Calculated properties

## amorphous Nb₀.₉Mg₀.₁O₁.₄₃N₀.₆₁/GaN interface
r2SCAN with hybrid band edges results
remark: a learned potential made the glass; this method failed a lab check: barrier for electrons
electron barrier: 0.121 eV

## wurtzite-type GaN(112̄0)–Re(0001) interface
r2SCAN+rVV10 with HSE06 band edges results
electron barrier: 1.04 eV
measured: Re on GaN: Schottky barrier for electrons = 0.82 eV

## TaN(101̄0) (P6̄m2)/InN(112̄0)
r2SCAN+rVV10 with HSE06 band edges results
remark: this method failed a lab check: a barrier's change between two metals on one substrate
electron barrier: -0.89 eV
hole barrier: 1.57 eV

## ZrB₁₂(111)/Sr₃P₂O₈(0001)
r2SCAN+rVV10 with HSE06 band edges results
remark: this method failed a lab check: a barrier's change between two metals on one substrate
electron barrier: 3.65 eV
hole barrier: 3.89 eV

## monolayer SnSe on 1T-TaSe2
r2SCAN+rVV10 with HSE06 band edges results
remark: this method failed a lab check: a barrier's change between two contacts, against spectra
electron barrier: 1.45 eV
hole barrier: 0.095 eV

## Be₅Au contact to ZnO(0001)
r2SCAN with HSE06 band edges results
remark: this method failed its lab check
electron barrier: -0.94 eV
hole barrier: 3.44 eV

## Pm-3m LaPb3(110) on F-43m AlSb(110)
r2SCAN+rVV10 with HSE06 band edges results
remark: this method failed a lab check: a barrier's change between two metals on one substrate
electron barrier: 1.02 eV
hole barrier: 0.53 eV

## platinum substitution for cobalt at the type A interface between CoSi₂(111) and Si(111), 1.95×10¹⁴/cm²
HSE results
remark: another sort of site lies lower; an idealized interface; the same calculation in r2SCAN failed its lab check
electron barrier: 0.33 eV
hole barrier: 0.83 eV

## FePt₃ contact to AlGaN₂(0001)
r2SCAN with HSE06 band edges results
remark: this method failed its lab check
electron barrier: 2.55 eV
hole barrier: 1.63 eV

## MgGa₂ contact to AlGaN₂(0001̄)
r2SCAN with HSE06 band edges results
remark: this method failed its lab check
electron barrier: 0.93 eV
hole barrier: 3.25 eV

## Co on Ge(001)
r2SCAN with HSE06 band edges results
electron barrier: 0.53 eV
hole barrier: 0.13 eV
measured: Co on Ge: Schottky barrier for electrons = 0.5 eV (300 K, n-type; average where reported values spread)

## tetragonal YSi₂(101)/Bi₂Ti₄O₁₁(100)
r2SCAN+rVV10 with HSE06 band edges results
remark: this method failed a lab check: a barrier's change between two metals on one substrate
electron barrier: 0.40 eV
hole barrier: 3.16 eV